DFT results

crystal & space group & method & long-wavelength refractive index & electronic dielectric constant & 589 nm refractive index & birefringence Δn at long wavelengths & birefringence at a wavelength of 589 nm & photon energy at which the direct absorption coefficient reaches 1 μm⁻¹ [eV] \\
\hline
monoclinic Au$_2$K$_2$Se$_4$U & C2/m & r2SCAN+rVV10 shifted to the HSE06 gap & 2.71 & 7.36 & 3.03 & 0.285 & 0.574 & 1.21 \\